Computed values

When Ti substituting for Nb in ZrNbMn4 (space group F-43m) (1 in 4) is calculated with N12, the density of states within about 0.4 eV of the Fermi level is 1.349 states/eV per atom, the spin polarisation near the Fermi level is 13.54 %, the net spin moment of the cell is 11.03 μB and the largest spin moment on one atom is 0.862 μB. When vanadium at the Nb position in NbMo₇ (space group P4/mmm) (1 out of 4) is calculated with HSE06, the density of states within about 0.4 eV of the Fermi level is 0.404 states/eV per atom.